α-SnWO4 (+3.6% shear, axes [010] and [001]) was studied in HSE06 hybrid DFT, where its calculated direct gap Eg,dir equals 2.197 eV, its strain energy Es equals 3.633 meV/atom and its shear component of the stress tensor equals 2.334 GPa. As measured, unstrained SnWO4 (β, P213) has an optical gap of 2.91 eV (powder, microcubes).
Within DFT (PBEsol), SnGa5Ba5 (P-6m2) is found to have an E_f of -0.53 eV/atom.
MnIrO4 (P2/m) (+2% biaxial strain in the (100) plane) was studied in rVV10, where its near-Fermi-level density of states (DOS, window half-width ≈ 0.2 eV) equals 0.472 states/eV per atom, its spin polarization near EF equals 46.52 %, its maximum spin magnetic moment on a single atom equals 2.680 μ_B, its strain energy Es equals 8.741 meV/atom and its mean in-plane stress (negative in compression) equals 6.050 GPa.
Sr3Fe2O4I2 (I4/mmm) was studied in DFT-LDA, where its near-Fermi-level density of states (DOS, window half-width ≈ 0.4 eV) equals 0.408 states/eV per atom, its spin polarization near EF equals -73.38 % and its maximum spin magnetic moment on a single atom equals 2.875 μ_B.
beta-stannous selenide (Cmcm) was studied in PET-OMAD-S (machine-learned potential) (remark: doubtful: it includes the strain energy of another functional's geometry), where its E_f equals -0.44 eV/atom. Measurements on it find a formation enthalpy of -94.5 kJ/mol (β, 298 K).
Within OFR2, Cd4PdCa5 (P4/mmm) (remark: doubtful: the k-mesh, or the interpolation on it, may be too coarse) is found to have a near-Fermi-level density of states (DOS, window half-width ≈ 0.2 eV) of 0.683 states/eV per atom.
Within r²SCAN+rVV10, TiSnPtSe6 (P312) (at 2 GPa) is found to have a mean atomic volume of 22.9 Å³ per atom.
Within DFT (PBEsol), ordered Ta0.5Nb0.5W3 (P4/mmm) ((001) biaxial strain, ε = +1%) is found to have a mean atomic volume of 16.2 Å³ per atom.
Within rVV10, C6H6BFO2 (P21/c) (remark: doubtful: two programs disagree under rVV10) is found to have a hole eff. mass (directional harmonic avg.) of 6.081 m0.
Within r2SCAN meta-GGA, Pt12MnTi3 (Im-3m) is found to have a calculated electronic band gap of 0.00 eV.
ordered Mg0.5Zn0.5O (C2/m) ((001) biaxial strain, ε = +1.5%) was studied in r2SCAN meta-GGA, where its maximum distance from Zn to its first-shell neighbors equals 2.173 Å and its (001) out-of-plane strain equals -0.898 %.
Within rSCAN, Ti2Si2WC5 (P3m1) is found to have a near-Fermi-level density of states (DOS, window half-width ≈ 0.2 eV) of 0.350 states/eV per atom.
Within DFT (PBEsol), NaKRbSb (P-6m2) is found to have an effective mass of electrons of 0.11 m0.
Within r2SCAN meta-GGA, BiPt2SbAs2 (P21) is found to have a mean atomic volume of 21.1 Å³ per atom.
SnHf2S5Se (P3m1) (ε_biax = +3% in the (0001) plane, all other strains zero) was studied in rev-vdW-DF2, where its hole eff. mass (directional harmonic avg.) equals 0.329 m0, its strain energy Es equals 18.79 meV/atom and its mean in-plane stress (negative in compression) equals 4.263 GPa.
YCo (Cmcm) was studied in TM, where its near-Fermi-level density of states (DOS, window half-width ≈ 0.2 eV) equals 1.017 states/eV per atom and its average vF equals 1.677 10⁵ m/s.